According to GGA-PBE, V2AsP (Amm2, no. 38) (remark: doubtful: it includes the strain energy of another functional's geometry) has a mixing enthalpy with respect to P63/mmc VP and P63/mmc VAs of 8.067 meV atom⁻¹.